Calculated properties

PbZn5S5Se (space group P3m1) | DFT (PBEsol) (remark: without LO-TO splitting) | highest-frequency Γ mode without LO–TO splitting 340 cm^-1
YPt2Sb (space group P6_3/mmc) | PET-OMat-S (machine-learned potential) (remark: without LO-TO splitting) | highest-frequency Γ mode without LO–TO splitting 154 cm^-1
Ni5GeAs (space group P4/mmm) | DFT (PBEsol) (remark: without LO-TO splitting) | highest-frequency Γ mode without LO–TO splitting 309 cm^-1
YCuAlGa (space group Cmc21) | PET-OMat-S (machine-learned potential) (remark: without LO-TO splitting) | highest-frequency Γ mode without LO–TO splitting 312 cm^-1